Calculations on the homogeneous gas reaction in which MoBr₄ oxidatively adds CH₃OH to afford MoH(CH₃O)Br₄ with ωB97X-D3(BJ) yield a distance in the product between the formerly bonded O and H atoms of 2.58 angstrom, a product Mayer bond order for the broken oxygen–hydrogen bond of 0.00, a r_Mo–O (new bond, product geometry) of 1.77 angstrom, a Mayer bond order of the new Mo-O bond in the product of 1.23, a r_Mo–H (new bond, product geometry) of 1.63 angstrom and a Mayer bond order of the new Mo-H bond in the product of 0.84.